DFT results

Task: estimate the DFT (r2SCAN) result for Ba$_{3}$SiS$_{4}$O (space group R3m) (under 1 GPa).
Answer: average volume per atom 27.4 Å³ per atom